Calculated properties

r²SCAN+rVV10 predicts that triclinic Sb2F13 (space group P-1) has a log moment slope with log volume of 0.04 and a hydrostatic bulk modulus of 13.8 GPa.